DFT results

- BaCa in R-3m, Sr substituting for Ca, 1 in 16: r2SCAN meta-GGA substitution energy E_sub -0.08 eV
- niobium sulfide NbS in P-3m1, #164, Bi substitutional on Nb (Bi_{Nb}), 1/18 substitution: PET-MAD-S 1.6 (machine-learned potential) substitution energy E_sub 3.83 eV